Calculated properties

Compound; Functional; Remark; Co_Cu–V_Cu pair migration barrier along [001] [eV]; Em^[001] (Co interstitial/interstitialcy) [eV]
Co diffusion along the Σ13 (320)[001] symmetric tilt grain boundary in fcc Cu; RPBE; the same calculation in r2SCAN missed its lab check; 0.47; 0.80